{"formula": "Ti2V10CrMo3", "sg": "Pmmm", "xc": "DFT (LDA)", "remark": "doubtful: it includes the strain energy of another functional's geometry", "excess enthalpy over a mechanical mixture of I4/mmm TiV5Mo2 and I4/mmm TiV5Cr2 [meV/atom]": 2.293}